## amorphous SiO2 slab bearing 4.1 OH per square nanometer of surface, band of the antisymmetric deformation of CH3 bonded to C (mixed with the scissor of CH2 bonded to C and N; 3 modes per cell) at the reacting site after the step (O)2Hf(NEtMe)2* + H2O → (O)2Hf(NEtMe)(OH)* + HNEtMe (earlier: Hf(NEtMe)4 binds at O-H and loses NEtMe as HNEtMe, then the grafted group loses NEtMe as HNEtMe to another O-H), 1.5 nm² cell
r²SCAN+rVV10 results
remark: one small patch, and a learned potential made the glass; the product may have lower forms
share of the assigned vibration in the band: 54 %

## the gas-phase protolysis Pt(CH3)2CpI + HI → Pt(CH3)CpI2 + CH4
ωB97M-V//ωB97X-D3(BJ) results
remark: this method missed its lab check on transition metals' reaction enthalpies
enthalpy of reaction at 298 K: -96.9 kJ/mol
ΔG_r at 1 bar and 100 °C: -92.1 kJ/mol
ΔG_r at 1 bar and 200 °C: -90.4 kJ/mol
ΔG_r at 1 bar and 300 °C: -88.5 kJ/mol
ΔG_r at 1 bar and 400 °C: -86.4 kJ/mol

## the reaction H2O* → OH* + H* on Ir(211) precovered with 1.6 (EtCp) per nm², 1.82 nm² cell
optB88-vdW//rev-vdW-DF2 results
remark: the same calculation in rev-vdW-DF2 missed its lab check on clean surfaces' barriers
energy barrier for the surface reaction from the adsorbed initial state: 0.51 eV
activation barrier for the back reaction starting from separately adsorbed products: 1.24 eV

## otherwise H-covered diamond(111), reaction SiH3* → SiH2* + H* (decomposition of an adsorbed fragment; the group's H moves to a surface C atom that is two bonds from its site) at two neighbouring top atoms (C-SiH3 and bare C), 0.88 nm² cell
HSE06-D3(BJ)//r²SCAN+rVV10 with a ωB97M-V cluster correction results
remark: r2SCAN+rVV10 missed its lab check on barriers
activation energy: 0.65 eV
activation energy of the backward reaction: 1.11 eV

## a-InGaZnO (In:Ga:Zn = 2:1:2), In atom (bonded to 5 O at 2.05 to 2.36 Å), defect-free, quenched sample 5
r²SCAN results
remark: such values missed their lab check, which had only other elements; a learned potential made the glass
¹¹⁵In quadrupolar coupling constant C_Q: 201 MHz
quadrupole asymmetry parameter η: 0.50

## transition state for the gas-phase ligand-exchange reaction RhF6 + Ga(CH3)3 → Rh(CH3)F5 + Ga(CH3)2F, quartet path, step 1 of 2
ωB97X-D3(BJ) results
rhodium–fluorine distance for the bond that the reaction cleaves: 1.96 angstrom
Rh-F MBO (bond broken on reaction): 0.50
gallium–carbon distance for the bond that the reaction cleaves: 1.94 angstrom
Ga-C MBO (bond broken on reaction): 1.14
Rh-C bond distance (bond that forms during the reaction): 4.07 angstrom
bond order (Mayer) of the Rh–C bond formed on going from reactants to products: 0.00

## MgZn7Se8 (#216), selenium-site carbon, an ordered alloy, on the 16e site with 3 Zn + 1 Mg neighbours at a mean 2.47 Å, with the pure elements as reservoirs
HSE results
remark: not checked against measurements
formation energy E_f of the defect with charge -2 for a Fermi level at the top of the valence band: 8.84 eV

## a-In-Zn-O (cation ratio In:Zn = 2:1), O atom (neighbours Zn at 2.04 Å (which has 4 O), In at 2.11 Å (5 O), In at 2.20 Å (6 O), In at 2.57 Å (6 O)), defect-free, quenched sample 2, 1 eV broadening, energy scale calibrated to ZnO's measured peak
r²SCAN with half a core hole results
remark: such values missed their lab check; a learned potential made the glass
leading-edge position of the O K-edge XAS at σ_abs = 0.25 Mb: 531.05 eV
normalized first moment of the O K-edge XAS spectrum over 528–548 eV: 537.99 eV
O K-edge NEXAFS peak position (1st of 2): 533.1 eV
energy of the 2nd of 2 peaks in the O K-edge XANES: 537.5 eV